Simulation summary

Eu3O2S (space group P-3m1) by DFT (PBEsol) -> formation energy per atom -2.67 eV atom⁻¹
MgCd (space group Fd-3m), on the lattice of LiCd by r2SCAN meta-GGA (remark: without LO-TO splitting) -> highest-frequency Γ mode without LO–TO splitting 275 cm⁻¹